| Crystal | Space group | Method | Superconducting gap Δ [meV] | Relative spread of SC gap values [%] | London penetration depth λL [nm] | ξ [nm] | Renormalized Sommerfeld coefficient γ0(1 + λep) [mJ/(K² mol of formula units)] | Fermi-level density of states g(EF) summed over spin [per eV per atom] |
|---|---|---|---|---|---|---|---|---|
| As4 Ca1 Rh6 | No. 187 | r2SCAN meta-GGA | 0.21 | 45 | 79 | 220 | 19 | 0.49 |
| Si3 Y1 | No. 139 | r2SCAN meta-GGA | 0.55 | 24 | 60 | 140 | 5.3 | 0.35 |